At the hybrid DFT (HSE06) level, the point defect Auᵢ in cubic Al₄Sb₃As (space group P4̄3m) (ordered alloy) (remark: a lower state may be missing; a charge may not be stable; this method missed its lab check on levels) shows a zero phonon line (hole capture at charge 0) of 1.07 eV, a relaxation energy (hole capture at charge 0) of 0.20 eV, a mean phonon energy (hole capture at charge 0) of 17 meV, a classical barrier to nonradiative capture (hole capture at charge 0) of 0.97 eV, an emission peak if radiative (hole capture at charge 0) of 0.87 eV and an emission width at 300 K (hole capture at charge 0) of 0.24 eV.